DFT results

At the r²SCAN+rVV10 level, a single Ni_ad on TiN(111) + 1 ML F (adlayer at the next N lattice positions) (no reaction with the surface) (remark: this method missed its lab check; rests on an intact structure that is metastable against reacting with the surface; an idealized termination) shows an energy gain on adsorption of an isolated atom, E(slab) + E(free atom) − E(adatom/slab) of 1.22 eV. According to r2SCAN, RuSi [Pm-3m] (constant hydrostatic P = −2 GPa, tension ∥ [111], other σ_ij relaxed, σ and ε referenced to the state under P alone) (remark: past the first instability in r2SCAN) has a lateral strain in the [1-10] direction at 22.5% elongation of -5.6 %, a lateral strain in the [1-10] direction at 25% elongation of -6.2 %, a lateral strain in the [1-10] direction at 27.5% elongation of -6.7 %, a lateral strain in the [1-10] direction at 30% elongation of -7.2 % and a lateral strain in the [1-10] direction at 32.5% elongation of -7.7 %.